Simulation summary

r2SCAN+D3(BJ) predicts that V$_\text{Zr}^{0}$ in Pt$_{2}$ZrSe$_{4}$Te$_{2}$ [P3m1] (supercell size: 36 atoms, reference: pure elements) has a formation energy of 5.08 eV.
r²SCAN gives the (11-20) surface of FrOsF6 [R-3] (8.1 Å film) a mean distance to the nearest neighbour of 2.043 Å, a distance between the film's outermost nuclei of 6.905 Å and a shortest distance between two atoms of 1.877 Å.
r2SCAN+D3(BJ) predicts that a 2D slab of Bi$_{2}$Cu$_{2}$O$_{2}$SSe [P4mm] (number of layers: 1) has a formation energy of -0.53 eV/atom.
optB88-vdW gives Nb substituting for Ta in TaSn3SSe7 [P3m1] (1 in 4) a density of states within about 0.4 eV of the Fermi level of 0.214 states/eV per atom.
BLYP gives Bi substituting for Te (next to 1 Cd and 3 Zn) in MgCdZn2Te4 [R3m] (1 in 16) (remark: doubtful: the moment doesn't fit the electron count, so bands are partly filled on this k-mesh) a net spin moment of the cell of 0.555 μB and a largest spin moment on one atom of 0.221 μB.
GGA-PBEsol gives a (11$\bar{2}$0)-cut slab of Sm$_{2}$CN$_{2}$O$_{2}$ (with a thickness of about 10 Å) a lattice constant a of 6.570 Å, a lattice constant b of 8.137 Å, a mean distance to the nearest neighbour of 1.794 Å and a height between the outermost atoms of 7.499 Å.
WC gives the (110) AgFeSc$_{2}$ surface [P4/mmm] (8.8 Å slab) (remark: doubtful) a density of states within about 0.2 eV of the Fermi level of 1.041 states/eV per atom.
HISS predicts that the (001) surface of Ca2Ni [Cmcm] (6.0 Å film) has a calculated band gap of 0.00 eV.